Computed values

compound & system & functional & remark & Cl share of the CB edge [%] & E$_c$(minority spin) − E$_c$(majority spin) [eV] \\
\hline
2H-WSe$_2$ (P63/mmc) with 6.25% of the Se atoms replaced by Cl (2.0×10²¹ cm⁻³) & periodically doped bulk layered solid, neutral dopants, cell held at the pristine r2SCAN+rVV10 size and shape, no spin-orbit interaction & LAK on r2SCAN+rVV10 geometries & not checked against measurements & 2.4 & 0.062 \\
2H-MoS$_2$ (space group P63/mmc) with Cl replacing 1% of the S atoms (3.7×10²⁰ cm⁻³) & 3D bulk layered phase, charge-neutral ordered dopants, undoped r2SCAN+rVV10 cell, dopant site with only a mirror plane (m), no spin-orbit & LAK on r2SCAN+rVV10 geometries & not checked against measurements; another form is close in energy, and other methods may prefer it & 1.4 & -0.001 \\